DFT results

Within DFT-r2SCAN, AlFeMnTi (space group F-43m, #216) is found to have a density of 5.60 g/cm³, a cohesive energy of 4.35 eV/atom and a states at Fermi level of 0.425 per eV per atom.

Within DFT-PBEsol, Ga2Nb5Si (space group I4/mcm, #140) is found to have a density of 8.05 g/cm³, an energy above competing phases of 32 meV/atom and a states at Fermi level of 0.48 per eV per atom.

Ag6Cd3S3Sb4Se9 (space group R3, #146) was studied in DFT-r2SCAN, where its density equals 5.44 g/cm³, its energy above competing phases equals 27 meV/atom and its cohesive energy equals 2.82 eV/atom.

Within r2SCAN+rVV10, BrCl5Rb2 (space group Pmc2_1, #26) is found to have a density of 3.00 g/cm³, an energy above competing phases of -7 meV/atom and a cohesive energy of 2.51 eV/atom.

TlInO2 (space group R-3m) was studied in r2SCAN+rVV10, where its density equals 9.57 g/cm³, its energy above competing phases equals 57 meV/atom and its cohesive energy equals 4.07 eV/atom.

Within DFT-r2SCAN, B4CTi2Zr (space group R-3m, #166) is found to have a density of 5.24 g/cm³, an energy above competing phases of 46 meV/atom, a cohesive energy of 6.97 eV/atom and a states at Fermi level of 0.10 per eV per atom.

Within r2SCAN+rVV10, BaLaThCu2AuBi4 (space group Cc) is found to have a density of 10.35 g/cm³ and a cohesive energy of 4.22 eV/atom.

Within r2SCAN+rVV10, HfTa4As5 (space group R3m) is found to have a density of 12.00 g/cm³, an energy above competing phases of 92 meV/atom, a cohesive energy of 6.18 eV/atom and a states at Fermi level of 0.30 per eV per atom.

Hg3MgSe4 (space group P-43m, #215) was studied in r2SCAN+rVV10, where its density equals 6.93 g/cm³, its energy above competing phases equals 37 meV/atom and its cohesive energy equals 2.38 eV/atom.

Cs4Au3Cl (space group I4/mmm) was studied in DFT-r2SCAN, where its density equals 5.11 g/cm³ and its energy above competing phases equals 47 meV/atom.

CoGe2Mn (space group P2_1, #4) was studied in DFT-r2SCAN, where its density equals 8.27 g/cm³, its energy above competing phases equals 169 meV/atom, its cohesive energy equals 3.94 eV/atom and its states at Fermi level equals 0.48 per eV per atom.

Cu2Nb2O11Ta2 (space group C2/c, #15) was studied in r2SCAN+U, where its density equals 6.72 g/cm³ and its energy above competing phases equals 25 meV/atom.

BBiO3 (space group R-3c, #167) was studied in r2SCAN+rVV10, where its density equals 6.89 g/cm³, its energy above competing phases equals 33 meV/atom and its cohesive energy equals 5.49 eV/atom.

COsRe2 (space group P-6m2, #187) was studied in DFT-PBEsol, where its density equals 19.81 g/cm³, its energy above competing phases equals 27 meV/atom and its states at Fermi level equals 0.39 per eV per atom.

O9Ti5 (space group C2/m, #12) was studied in DFT-r2SCAN, where its density equals 4.17 g/cm³, its cohesive energy equals 6.73 eV/atom and its states at Fermi level equals 0.388 per eV per atom. Measurements on O9Ti5 (triclinic, P-1) find a density of 4.31 g/cm³ (X-ray density) and a cohesive energy of 6.5731 eV per atom (0 K).

Within DFT (LDA), CoNi2Sb3 (space group R-3c, #167) is found to have a density of 9.28 g/cm³, an energy above competing phases of -2 meV/atom and a states at Fermi level of 0.62 per eV per atom.

Within DFT-r2SCAN, Li3Sr2InO4 (space group R3m) is found to have a density of 4.27 g/cm³, an energy above competing phases of 151 meV/atom and a cohesive energy of 4.30 eV/atom.

CuGe2P3 (space group Imm2, #44) was studied in DFT-r2SCAN, where its density equals 4.37 g/cm³, its energy above competing phases equals 5 meV/atom and its cohesive energy equals 3.77 eV/atom. Measurements on CuGe2P3 (phase not stated) find a density of 4.318 g/cm³.

Cd2B9N9 (space group P2/m) was studied in DFT-r2SCAN, where its density equals 3.30 g/cm³, its energy above competing phases equals 30 meV/atom, its cohesive energy equals 6.26 eV/atom and its states at Fermi level equals 0.04 per eV per atom.

Within DFT-r2SCAN, BCuSSe (space group I2_12_12_1, #24) is found to have a density of 5.00 g/cm³, an energy above competing phases of 38 meV/atom and a cohesive energy of 4.19 eV/atom.

Within r2SCAN+rVV10, F3NO (space group P6_3mc, #186) is found to have a density of 2.17 g/cm³, an energy above competing phases of 7 meV/atom and a cohesive energy of 2.66 eV/atom.

Within r2SCAN+U, AuFeO2 (space group R-3m, #166) is found to have a density of 9.46 g/cm³ and an energy above competing phases of 23 meV/atom.

Within DFT-r2SCAN, AuHg3 (space group Pm-3m, #221) is found to have a density of 15.19 g/cm³, an energy above competing phases of 152 meV/atom, a cohesive energy of 1.05 eV/atom and a states at Fermi level of 0.39 per eV per atom.

LaBr2 (space group I4/mmm) was studied in rev-vdW-DF2, where its density equals 5.70 g/cm³, its energy above competing phases equals -1 meV/atom and its states at Fermi level equals 0.37 per eV per atom.